Calculated properties

When a Si dangling bond (backed by one Ge, one O and one Si) with added OH near the interface of HfO2/SiO2 on Si0.75Ge0.25(001) strained to Si (d = 0.6 Å into Si0.75Ge0.25, measured from interface 1 (SiO2 on the upper (001) face of Si0.75Ge0.25)) is calculated with HISS (remark: one site in one model; the site was built around H, so may be tight; a lower structure may be missing; not checked against measurements), the binding energy (positive if bound) relative to a free OH radical, charge 0 before and after is 4.92 eV, the binding energy (positive if bound) relative to a free OH radical (Fermi level at the VBM of Si0.75Ge0.25) is 4.58 eV, the binding energy (positive if bound) relative to a free OH radical (Fermi level at mid-gap of Si0.75Ge0.25) is 4.92 eV and the binding energy (positive if bound) relative to a free OH radical (Fermi level at the CBM of Si0.75Ge0.25) is 4.92 eV.